First-principles data

hafnon (HfSiO4), F_O-P_Si complex, charge 0, atom: F with 2 Hf at 2.06 to 2.20 Å and 2 O at 2.38 to 2.46 Å, part of the defect by r²SCAN => ground-state Bader charge of F -0.75 e
Ta2O5 (amorphous, 4.7 surface OH per nm²), Al atom (in AlCl2; bonded to 2 Cl, and to 3 O of the surface) of the adsorbed product of the step O-H* + AlCl3 → O-AlCl2* + HCl, coverage 0.79 per nm² by HSE06 ΔSCF on r2SCAN+rVV10 geometries (remark: its lab check passed, but had no case like this; one small patch, and a learned potential made the glass; the surface is metastable, as it has a lower form; its calibration, in a metal, may not carry over; the product may have lower forms) => Al 2p3/2 BE (vs. E_vac of the adsorbate-free surface, one-point calibration to experiment) 79.20 eV
(101)-oriented alpha-cristobalite SiO2 with 4.9 Q3 Si-OH surface sites per nm², band of the torsion of OH bonded to Si (one mode per cell) at the reacting site before the step O-HfCl3* + HCOOH → O-HfCl2(O2CH)* + HCl (earlier: HfCl4 binds at O-H and loses Cl as HCl), 1.6 nm² cell by r2SCAN+rVV10 (remark: not checked against measurements) => infrared intensity per cell for polarization perpendicular to the surface 3.4 km/mol
the reaction CH3CH2I* → CH2CH2I* + H* on Ir(111) precovered with 1.9 (Cp) per nm², 1.61 nm² cell by harmonic transition-state theory on rev-vdW-DF2 (remark: this method missed its lab check on clean surfaces' barriers; the layer has a lower arrangement that the search missed; further bonds break past the saddle) => decadic logarithm of the forward rate coefficient in s⁻¹ at 200 °C 11.0, decadic logarithm of the forward rate coefficient in s⁻¹ at 300 °C 11.3, decadic logarithm of the forward rate coefficient in s⁻¹ at 400 °C 11.6, log10(k_rev/s⁻¹) at 300 °C, per site at unit coverages 10.1